Simulation summary

| crystal | space group | case | theory | remark | formation energy from the elements [eV per atom] |
|---|---|---|---|---|---|
| In1 Sb1 Te3 | R3m | 2D sheet, 1 ML | PET-OMAD-S (machine-learned potential) | doubtful: it includes the strain energy of another functional's geometry | -0.16 |
| Sc2GaAlN4 | Cm | - | DFT-PBE | - | -1.16 |
| Li2TaNbO6 | C2 | - | DFT-PBEsol | - | -2.68 |
| Al1 In3 N8 Sc4 | Cm | - | WC | - | -1.30 |
| TiCo6Si6 | P6/mmm | - | rSCAN | doubtful: it includes the strain energy of another functional's geometry | -0.44 |
| SnGeSeTe | Pm | - | rev-vdW-DF2 | - | -0.24 |
| Hf1 S4 Sn1 | C2/m | - | PBE+D3(BJ) | - | -1.05 |
| D03 FeCo$_{3}$ | - | - | DFT-PBE | - | 0.03 |
| Mo1 Te4 W1 | Cm | 2D sheet, 1 ML | PBE+D3(BJ) | - | -0.03 |
| Mo1 O8 V2 | - | 2D sheet | r2SCAN+D3(BJ) | - | -2.20 |
| LaY3O4I4 | I4mm | - | SevenNet-l3i5+D3(BJ) (machine-learned potential) | - | -2.93 |
| Cd2 Hg1 S2 Se1 | P3m1 | - | DFT-PBE | - | -0.49 |
| alpha-cristobalite-like CO$_{2}$ | P4$_{1}$2$_{1}$2 | - | DFT-r2SCAN | - | -0.91 |
| Ag2 Ge1 Mg1 Te4 | Ama2 | - | DFT-PBEsol | - | -0.21 |
| C2 Ta1 V1 | P$\bar{6}$ | - | revPBE | - | -0.06 |
| TiNb2CN2 | P-3m1 | - | MACE-MPA-0 (machine-learned potential) | - | -1.10 |
| Br1 Cl2 Na3 | I4/mmm | - | r2SCAN+D3(BJ) | doubtful: it includes the strain energy of another functional's geometry | -2.09 |
| scacchite (MnCl$_{2}$) | R$\bar{3}$m | 2D sheet, 1 ML | rev-vdW-DF2 | not the ground state | -1.12 |
| Ge1 O8 Si2 Sn1 | P1 | - | SevenNet-l3i5 (machine-learned potential) | - | -2.10 |
| VF2 | P42/mnm | - | DFT-PBE | - | -2.44 |
| Nb4 Ru5 Ta1 | C2/m | - | DFT-r2SCAN | - | -0.35 |
| S4 Sn1 Ti1 | Imma | - | PET-OMAD-S (machine-learned potential) | - | -0.84 |
| Br8 Hf1 Zr1 | P2 | - | rVV10 | doubtful: it includes the strain energy of another functional's geometry | -1.70 |
| Ge2 Se2 Sn1 Te1 | P3m1 | - | DFT-PBEsol | doubtful: it includes the strain energy of another functional's geometry | -0.23 |